[HSE06] HfO2 [Pca21], Si on Hf's site, charge +1, spin 1/2, about C1 symmetry, nucleus: Hf with 7 O at 2.01 to 2.48 Å, 2.48 Å from the atom with the most spin (remark: the electron may be partly the host's own; the isotropic part lacks core polarization): smallest-magnitude principal value of the ¹⁷⁷Hf hyperfine tensor = -3.80 MHz, intermediate-magnitude principal value of the ¹⁷⁷Hf hyperfine tensor = -4.18 MHz, largest-magnitude principal value of the ¹⁷⁷Hf hyperfine tensor = -4.33 MHz